Computed values

According to B2GP-PLYP-D3(BJ)//ωB97X-D3(BJ), the gas-phase dissociative electron attachment e⁻ + Si(OtBu)2 → Si(OtBu)⁻ + OtBu (remark: not checked against measurements) has a thermochemical threshold energy at 0 K of 4.50 eV.
According to PBE0-D3(BJ)//ωB97X-D3(BJ), the gas-phase dissociative ionization e⁻ + MoO(NH2) → Mo(NH2) + O⁺ + 2 e⁻ (remark: not checked against measurements; a structure keeps a stray imaginary mode) has a thermochemical threshold energy at 0 K of 20.15 eV.
At the ωB97M-V//ωB97X-D3(BJ) level, the gas-phase dissociative ionization e⁻ + (SiH3)2O → SiH2(OSiH3) + H⁺ + 2 e⁻ (remark: not checked against measurements) shows a thermochemical threshold energy at 0 K of 17.42 eV.
According to r2SCAN-D4//ωB97X-D3(BJ), the gas-phase ion-pair formation e⁻ + GaCl3(py) → GaCl2(py)⁺ + Cl⁻ + e⁻ (py: pyridine) (remark: not checked against measurements) has a thermochemical threshold energy at 0 K of 6.99 eV.